According to HSE06, an interstitial silver atom in zinc blende Ge0.5Si0.5 has an Ag–Si nearest-neighbour bond length for charge +1 of 2.50 Å.
At the r2SCAN level, a silver substitutional on silicon in tetragonal ordered Ge0.25Si0.75 (space group No. 115) (ordered alloy, Wyckoff position 2g with 2 Si and 2 Ge neighbors at an average distance of 2.38 Å) shows an Ag–Si nearest-neighbour bond length for charge -1 of 2.39 Å and a magnitude of the Ag displacement from its lattice site for defect charge -1 of 0.11 Å.